First-principles data

r2SCAN+rVV10 run on one Ag atom on free-standing monolayer 1H-WS2 with O in place of one S of the upper face, at the transition state for passing through finished: nearest-neighbor Ag–S distance = 2.41 Å, structural deformation energy of the sheet = 8.05 eV